| compound | space group | method | plasma energy [eV] | rms band velocity at the Fermi level [×10⁵ m/s] | ρ0λ product [×10⁻¹⁶ Ω m²] | lowest plasma frequency ωp [eV] | maximum plasma frequency [eV] | best-axis ρλ [×10⁻¹⁶ Ω m²] |
|---|---|---|---|---|---|---|---|---|
| W3Cr13 | Amm2 | r²SCAN | 2.23 | 3.86 | 42.5 | 2.19 | 2.27 | 41.1 |